Computed values

Task: estimate the r2SCAN meta-GGA result for CsH<sub>2</sub>KS<sub>2</sub> (Pm, No. 6) ((100) plane strained biaxially by +2%).
Answer: computed band gap 3.49 eV